Computed values

- atomic O on the stepped Ru(10-15) surface, 1.0 O atoms/nm², most stable site: rev-vdW-DF2 O vibrational frequency (lowest of three modes, frozen lattice) 174 cm^-1, middle of three vibrational eigenfrequencies with only the O atom free to move 411 cm^-1, frozen-host frequency of the hardest of the three vibrational modes of the oxygen atom 559 cm^-1